Within r2SCAN meta-GGA, tetragonal Co4Zn (space group I4/m) is found to have a D(E) averaged from about 0.2 eV below to about 0.2 eV above EF of 0.682 states/eV per atom, a spin polarization near the Fermi level of -59.19 % and a max. atomic spin moment ms of 1.837 μB.
The (100) surface of HfTiSi4 (space group Pmma) (9.0 Å film) was studied in N12 (remark: doubtful: it includes the strain energy of another functional's geometry), where its surface energy γ equals 2.08 J m⁻².
Within GGA-PBEsol, a (110)-oriented surface of tetragonal TaPd2Zn (space group P4/mmm) (8.0 Å thick) is found to have a surface energy γ of 2.20 J m⁻².
Within r2SCAN meta-GGA, a neutral Mn vacancy in MnCl4 (space group C2/c) (30-atom cell) is found to have a net spin magnetic moment per cell of 15 μB and a max. atomic spin moment ms of 2.866 μB.
A zirconium atom occupying an yttrium lattice site (next to 3 As and 3 Te) in trigonal Y3AsTe2 (space group P-3m1) (1/12 substitution) was studied in r2SCAN+SOC, where its D(E) averaged from about 0.4 eV below to about 0.4 eV above EF equals 0.507 states/eV per atom.
The (100) surface of K2CaBr4 (space group C2/m) (18.3 Å film) was studied in N12-SX, where its E_vac − E_CBM equals 1.39 eV.
A scandium atom occupying a titanium lattice site (site 1 of 2) in orthorhombic TaTi3C4 (space group Cmmm) (1/12 substitution) was studied in GGA-PBEsol, where its D(E) averaged from about 0.4 eV below to about 0.4 eV above EF equals 0.219 states/eV per atom.
orthorhombic Cd4SSe2Te (space group Amm2) was studied in r2SCAN meta-GGA, where its reciprocal of the direction-averaged inverse hole effective mass equals 0.239 m0.
Within r2SCAN+D3(BJ), Sb substituting for Zn (site 1 of 3) in CdHgZn6Se8 (space group P-42m) (16.7% Sb) is found to have a calculated largest eigenvalue gap in the neighborhood of the Fermi level of 0.992 eV and a calculated HOMO-LUMO gap of 0.000 eV.
Within PET-OMat-S (machine-learned potential), monoclinic Ca4H6BrCl (space group C2/m) is found to have a volume of 14.8 Å³ per atom.
Within MACE-MPA-0 (machine-learned potential), ZrTiO4 (space group I41md) is found to have a volume of 12.0 Å³ per atom.
Within r2SCAN meta-GGA, a (110)-oriented surface of monoclinic FeCo2 (space group C2/m) (6.8 Å thick) (remark: doubtful: this method may have relaxed the cell to another structure than the given one) is found to have a D(E) averaged from about 0.2 eV below to about 0.2 eV above EF of 0.630 states/eV per atom, a spin polarization near the Fermi level of -56.93 % and a max. atomic spin moment ms of 3.178 μB.
Within GGA-PBEsol, a (11-20)-oriented surface of trigonal In3AlAs4 (space group P3m1) (6.3 Å thick) is found to have a calculated Eg of 0.94 eV.
Within GGA-PBEsol, ZnCd2In3P3Se3 (space group Cm) is found to have a ΔHf of -0.38 eV per atom.
Within HSE12s, V substituting for Cu in Cu (space group Fm-3m) (6.25% V) is found to have a D(E) averaged from about 0.4 eV below to about 0.4 eV above EF of 0.247 states/eV per atom, a spin polarization near the Fermi level of -2.58 %, a net spin magnetic moment per cell of 2.889 μB and a max. atomic spin moment ms of 2.502 μB.
Within HSE06 hybrid DFT, PtGeTe (space group P213) is found to have a calculated largest eigenvalue gap in the neighborhood of the Fermi level of 0.501 eV and a calculated HOMO-LUMO gap of 0.501 eV.
tetragonal MgSc7Rh2Ag6 (space group I4mm) was studied in r2SCAN+rVV10, where its ΔHf equals -0.44 eV per atom.
A (10-10)-oriented surface of hexagonal Mg6MnGa2 (space group P-62m) (20.8 Å thick) was studied in HSE06 hybrid DFT (remark: not the ground state), where its calculated Eg equals 0.00 eV.
In4AlGaTe2Se4 (space group Cm) was studied in DFT-LDA, where its calculated Eg equals 0.39 eV.
A neutral vacant rhodium site (site 1 of 3) in tetragonal Rh5Pt2 (space group I4/mmm) (Rh-rich environment, 35 atoms per supercell) was studied in PET-OMat-S (machine-learned potential), where its E_form equals 1.85 eV.
Within HSE06 hybrid DFT, a (010)-oriented surface of orthorhombic Mn5FeCo6 (space group Cmmm) (17.9 Å thick) is found to have an electron work function of 3.94 eV.
Within PET-OMat-S (machine-learned potential), TiRhSi (space group Pnma) is found to have a volume of 14.6 Å³ per atom.
A (001)-oriented surface of orthorhombic Nb6Mo5Ge (space group Immm) (6.8 Å thick) was studied in r2SCAN+SOC (remark: doubtful: it includes the strain energy of another functional's geometry), where its surface energy γ equals 2.97 J m⁻².
A neutral native selenium interstitial in monoclinic Sr2Cu2ZrSe5 (space group C2/m) (30-atom cell, μi = μi(pure element)) was studied in vdW-DF2 (remark: doubtful: it includes the strain energy of another functional's geometry), where its E_form equals 2.69 eV.
A free-standing 2D crystal of trigonal La2GeI2 (space group P-3m1) (2L) was studied in HSE06+D3(BJ), where its electron band mass equals 0.27 m0.
The (010) surface of AgZnGaSe3 (space group Cm) (10.0 Å film) was studied in HSE06 hybrid DFT, where its calculated direct gap Eg,dir equals 2.328 eV.
Within r2SCAN meta-GGA, a neutral vacant phosphorus site (site 2 of 2) in β-KP2SbSe6 (space group P21) (40-site supercell) is found to have a net spin magnetic moment per cell of 1 μB and a max. atomic spin moment ms of 0.391 μB.
Within GGA-PBEsol, a (110)-oriented surface of tetragonal La4AgAl (space group P4/mmm) (5.4 Å thick) is found to have a surface energy γ of 0.83 J m⁻².
Within optB88-vdW, a bismuth atom occupying a tin lattice site in hexagonal ZrRhSn (space group P-62c) (1/12 substitution) is found to have a D(E) averaged from about 0.4 eV below to about 0.4 eV above EF of 0.426 states/eV per atom.
A manganese atom occupying an aluminum lattice site in tetragonal Pt3Al (space group P4/mbm) (1/8 substitution) was studied in r2SCAN+rVV10, where its D(E) averaged from about 0.4 eV below to about 0.4 eV above EF equals 0.557 states/eV per atom, its spin polarization near the Fermi level equals 3.71 %, its net spin magnetic moment per cell equals 5.018 μB and its max. atomic spin moment ms equals 4.167 μB.
A (010)-oriented surface of orthorhombic Zr2Ta2MoC5 (space group Imm2) (9.0 Å thick) was studied in vdW-DF3-opt1, where its D(E) averaged from about 0.2 eV below to about 0.2 eV above EF equals 0.337 states/eV per atom.
A (100)-oriented surface of tetragonal Rb2MgCl2Br2 (space group I4/mmm) (5.0 Å thick) was studied in r2SCAN meta-GGA, where its ionisation energy equals 6.24 eV.